Calculated properties

crystal	space group	case	theory	lowest optical phonon at the zone centre (negative if imaginary) [cm⁻¹]
Ag₂Ba₂S₂Se	C2/m, #12	under biaxial strain of +1.5% in the (001) plane	SevenNet-l3i5 (machine-learned potential)	45.08